compound & space group & case & method & remark & result \\
\hline
clean ruthenium (0001) surface & - & reaction RuO4 → RuO3* + O* at a full inhibitor layer of isopropanol (bound by iPrOH → C3H7O* + ½ H2; 3.8 per nm²), 1.57 nm² cell, gas at 10 Pa & transition-state theory on r2SCAN+rVV10 & not checked against measurements; an upper limit; the inhibitors move aside, over an unknown barrier; with estimated vibrations & log10(r$_{net}$ / s⁻¹) per site at 150 °C, competing reactions neglected 4.3; log10(r$_{net}$ / s⁻¹) per site at 250 °C, competing reactions neglected 4.3; log10(r$_{net}$ / s⁻¹) per site at 350 °C, competing reactions neglected 4.2 \\
layered hexagonal GaN alloyed with B (4.17% of the cation sublattice), flat layers imposed & - & clamped to the wurtzite phase's (0001) plane at +3% biaxial strain, one quasi-random Ga46B2N48 cell & r2SCAN+rVV10 & - & cell volume divided by the number of cation sites 22.17 Å^3; unit-cell c/a ratio 1.498; half the trace of the in-plane stress tensor (tensile positive) -0.9 GPa \\
In_2 cluster on the clean Ti-terminated TiN(111) surface & - & lowest form found, unreacted with the surface & r2SCAN+rVV10 & this method missed its lab check; the program warned about an electronic state; the slab's magnetism may be an artefact & island binding energy per atom with respect to well-separated adatoms (> 0 if bound) 0.10 eV; adatom detachment energy (one atom, final state an isolated adatom) 0.20 eV; energy released per atom on forming the adsorbed cluster from free gas-phase atoms (positive if exothermic) 3.37 eV \\
gaseous BMe2(CH2tBu) & - & name: dimethyl(neopentyl)borane & r2SCAN-D4//ωB97X-D3(BJ) & - & adiabatic ionization energy 8.68 eV \\
antipolar Pbca phase of ZrO$_2$ with uncompensated oxygen vacancies at 6.25% of the oxygen sites & - & stress-free, Zr32O60 cell & r2SCAN+rVV10 & not checked against measurements & relative energy with respect to the ferroelectric Pca2_1 phase -18.5 meV per formula unit \\
Hf$_{0.5}$Zr$_{0.5}$O$_2$:Ti (Pca2₁, Ti on 6.25% of cation sites) & - & (111) film at -2% biaxial strain, one quasi-random Hf15Zr15Ti2O64 cell, single domain, axis 1 the long one and 3 along the polarization as counted from fluorite & PBEsol & not checked against measurements & elastic constant C$_{44}$ 87 GPa; elastic constant C$_{55}$ 95 GPa; elastic constant C$_{66}$ 134 GPa \\
amorphous InGaZnO_x (In/Ga/Zn molar ratio 2/1/1) & - & O atom (bonded to 1 In and 2 Ga; 3.60 Å from the defect) at interstitial H (charge +1; as a hydroxyl; nearest metals Ga at 2.5 Å, In at 2.7 Å, In at 3.0 Å, In at 3.3 Å and Zn at 3.5 Å) & r2SCAN & not checked against measurements; a learned potential made the glass; without the cell's charged background, about 0.2 eV higher per unit of positive charge; with the core hole its sign may differ & O 1s binding energy shift in the initial-state approximation, relative to the O mean in the pristine film 0.20 eV; initial-state oxygen 1s core-electron binding energy minus that of the same atom without the defect 0.07 eV \\
single gas-phase pair of neutral Li and Kr atoms & - & lowest electronic state found & scalar-relativistic r2SCAN & - & HOMO eigenvalue at an interatomic distance of 1.4 Å -2.79 eV; HOMO eigenvalue at an interatomic distance of 1.5 Å -2.73 eV; HOMO eigenvalue at an interatomic distance of 1.6 Å -2.69 eV; HOMO eigenvalue at an interatomic distance of 1.8 Å -2.65 eV; HOMO eigenvalue at an interatomic distance of 2 Å -2.65 eV; HOMO eigenvalue at an interatomic distance of 2.2 Å -2.69 eV \\
bixbyite diindium trioxide & - & Cu substitutional on In, charge -1, spin 1/2, on the In site with 6 O at a mean 2.19 Å, about C2 symmetry, nucleus: In with 6 O at 2.15 to 2.23 Å, 3.29 Å from the atom with the most spin, mean of 2 alike & PBEsol on HSE06 geometries & the isotropic part lacks core polarization & Fermi contact hyperfine parameter a of ¹¹⁵In -58.1 MHz; ¹¹⁵In dipolar hyperfine coupling T (A∥ = A$_{iso}$ + 2T) 0.97 MHz \\
beta-gallium sesquioxide & C2/m & C substitutional on O, threefold (two tetrahedral Ga neighbors) O site, charge +4, C relaxed off the site, like an interstitial beside a vacancy, no free-carrier scattering, 1e20 defects/cm³, averaged over directions & HSE06 (partly with r2SCAN force constants) + T-matrix and Boltzmann transport & the same calculation in r2SCAN missed its lab check on dopants that give free carriers; rough, as an atom is too loosely held to be harmonic & lattice thermal conductivity κ$_L$ at room temperature in the mass-only approximation for defect scattering 16.2 W/mK \\
gaseous RhH & - & name: rhodium monohydride & ωB97M-V//ωB97X-D3(BJ) & - & GS spin multiplicity 3 \\
substrate-free HfO$_2$ film 6 cation layers thick, cut parallel to the (010) plane of the monoclinic P21/c crystal & - & with 2 × (O added as a peroxide) on each face per 26 Å² cell & r2SCAN+rVV10 & not checked against measurements & magnitude of the cation off-centring relative to the anions, parallel to the surface, at the centre of the film 0.058 Å; size of the out-of-plane polar shift between the cation and anion sublattices in the middle of the film 0.000 Å \\